Calculated properties

| Compound | Symmetry | System | Functional | Remark | Result |
|---|---|---|---|---|---|
| MgZnSe2 | P3m1 | (11-20) surface, 6.2 Å film | DFT-PBE | - | ⟨d_NN⟩ 2.461 Å; separation of the film's two opposite outermost atomic planes 4.512 Å; closest atom–atom distance 2.392 Å |
| (110) In₂NiCo surface | P4/mmm | 6.5 Å film | DFT (LDA) | doubtful | spin polarization ratio near the Fermi energy -8.73 % |
| (110) chalcopyrite AlCuS₂ surface | - | 3.7 Å film | DFT-r2SCAN | - | ⟨d_NN⟩ 2.204 Å; separation of the film's two opposite outermost atomic planes 2.661 Å; closest atom–atom distance 2.196 Å |
| GaCa₃SrLiAs₄ | Cm | - | HSE06@PBE | - | theoretical energy band gap 0.70 eV |
| TiZrPb₂O₆ | P4mm | neutral oxygen vacancy (next to 1 Zr), 30-atom cell, from the pure elements | DFT-PBE | - | energy of formation 4.90 eV |
| Zn₃CdTe₄ | Pm | - | DFT (LDA) | - | enthalpy of formation -0.39 eV atom⁻¹ |
| GaAl2PAs2 | P3m1 | (11-20) surface, 4.0 Å film | DFT-PBEsol | - | electron affinity 3.79 eV |
| AuSrAs | Cmcm | tin-for-arsenic substitution, under +3% of biaxial strain in the (10-10) plane (on the ordered crystal's own axes), 1 in 8 | PET-OMat-S (machine-learned potential) | - | energy of substitution 0.75 eV |